Calculated properties

Compound, System, Method, Wiberg bond order from V to the ligand's alcohol O, Wiberg bond index (WBI) for V–O(carboxyl), WBI(V–O_oxo), Vanadium–water Wiberg bond order (WBO)
aqueous species VO2(C4H4O6)(H2O)⁻, "distorted trigonal bipyramidal, singlet, ligand bound by 1 alcohol O and 1 carboxyl O, protonated at alcohol O and carboxyl O; ligand, in any protonation state: L-tartrate", ωB97M-V/SMD//B3LYP-D4 with no outer waters, 0.56, 0.47, 1.77, 0.28